Calculations on In at the Al position in sapphire (Al$_{2}$O$_{3}$) (charge +1, spin 1/2, about C1 symmetry, nucleus: Al with 6 O at 1.85 to 1.97 Å, 3.23 Å from the atom with the most spin) with HSE06 yield a quadrupole coupling constant C$_{Q}$(²⁷Al) of -2.33 MHz, a quadrupole asymmetry parameter of 0.62, a spin-up minus spin-down electron count in the atom's Voronoi cell of -0.003 electrons, a s-orbital spin population in the atom's PAW sphere of -0.001 electrons and a PAW-sphere p spin population of the atom of -0.002 electrons.